DFT results

Task: estimate the DFT-HSE06 result for Ag$_{2}$TiBr$_{6}$ (space group R$\bar{3}$).
Answer: computed bandgap 2.0 eV

Q: What does r²SCAN+U give for Ba₂FeMoO₆ (space group I4/mmm, no. 139)?
A: The energy difference ΔE = E(AFM) − E(FM) with both states in the same structure is -12.8 meV per magnetic atom, the shift in FM stabilisation energy relative to antiparallel order for each 1% of volume expansion is 0.87 meV per magnetic atom, the relative volume difference between parallel and antiparallel spin alignments (parallel minus antiparallel) is 0.08 %, the moment magnitude with parallel spin alignment relative to that with antiparallel alignment is 1.00, the magnitude of the change in the energy difference between parallel and antiparallel spin configurations on 1% volume expansion is 0.87 meV per magnetic atom and the magnitude of the volume change needed to make the two magnetic orders degenerate is 14.7 %.

Task: estimate the DFT-r2SCAN result for ZnMnF$_{4}$ (space group I4$_{1}$md).
Answer: ΔE$_{f}$ -2.7 eV/atom

Q: What does DFT-r2SCAN give for CdCrO$_{3}$(SO$_{4}$) (space group P2$_{1}$)?
A: The bulk elastic modulus is 17 GPa.

Task: estimate the DFT-r2SCAN result for NaAgC2 (space group P4/mmm).
Answer: volume 19 Å³/atom

Task: estimate the r²SCAN+D4 result for HgBr2 (space group Cmc21).
Answer: lattice energy U$_{L}$ 81.1 kJ mol⁻¹

Q: What does r²SCAN+rVV10 give for Te$_{5}$O$_{4}$F$_{22}$ (space group I4/mmm)?
A: The volumetric mass density is 3.11 g/cm^3, the E$_{hull}$ (compound itself excluded from the hull) is 42 meV per atom and the cohesive energy (E$_{coh}$) is 3.38 eV/atom.

Task: estimate the DFT-HSE06 result for YCuZn$_{2}$Te$_{4}$ (space group R3m).
Answer: computed bandgap 1.1 eV

Q: What does DFT-r2SCAN give for Mg$_{3}$(BO$_{3}$)F$_{3}$ (space group P6$_{3}$/m)?
A: The ΔE$_{f}$ is -3.3 eV/atom.

Q: What does DFT-HSE06 give for Li$_{3}$CaF$_{5}$ (space group Cmcm)?
A: The computed minimum direct energy gap is 10.42 eV.

Q: What does r²SCAN+rVV10 give for TlCd2SbTe4 (space group R-3m)?
A: The volume is 35 Å³/atom.

Q: What does DFT-r2SCAN give for Ca$_{3}$SeS$_{2}$ (space group P$\bar{3}$m1)?
A: The volumetric mass density is 3.03 g/cm^3, the E$_{hull}$ (compound itself excluded from the hull) is 6 meV per atom and the cohesive energy (E$_{coh}$) is 4.86 eV/atom.

Task: estimate the DFT-r2SCAN result for B$_{2}$O$_{3}$ (space group Fdd2).
Answer: volumetric mass density 2.16 g/cm^3, E$_{hull}$ (compound itself excluded from the hull) 36 meV per atom and cohesive energy (E$_{coh}$) 6.69 eV/atom
In experiments on B2O3 (amorphous), the density is 1.84 g/cm³ (glass, relative density). In experiments on B2O3 (phase not stated), the cohesive energy is 6.467 eV per atom (heats of formation).

Q: What does PBEsol, quasi-harmonic to first order give for calcite-type ScBO$_{3}$?
A: The average linear thermal expansion coefficient at 300 K (PBEsol) is 5.1 ppm/K, the mean linear CTE (300–1000 K, PBEsol) is 6.6 ppm/K and the average Grüneisen parameter at 300 K (PBEsol) is 0.94.
Experiment gives it a linear thermal expansion coefficient of 1.24 10⁻⁶/K (calcite type, in the basal plane, 298 K).

Task: estimate the r²SCAN+U result for SrAcMnFeO$_{6}$ (space group P4/nmm).
Answer: volumetric mass density 7.27 g/cm^3 and E$_{hull}$ (compound itself excluded from the hull) -24 meV per atom

Task: estimate the r²SCAN+rVV10 result for CsMnCrTe$_{2}$ (space group I$\bar{4}$m2).
Answer: maximum local moment m$_{max}$ 4.16 μB, saturation magnetic polarisation J$_{s}$ 0.00 T and lowest energy among non-FM spin configurations, referenced to FM -430 meV per magnetic atom